{"formula": "surface reaction CH3CH_ads → CH3_ads + CH_ads over Ir(100)", "xc": "optB88-vdW//rev-vdW-DF2", "remark": "the same calculation in rev-vdW-DF2 missed its lab check", "barrier height from the adsorbed reactant to the transition state [eV]": 1.22}